formula; symmetry; system; functional; substitution energy [eV]
SrCu3O4; Pm-3n; In substituting for Cu, 1 in 12; HSE06 hybrid DFT; -1.75